Task: estimate the DFT-PBEsol result for CdPbTe2 (P3m1).
Answer: atomic volume 39.5 A^3/atom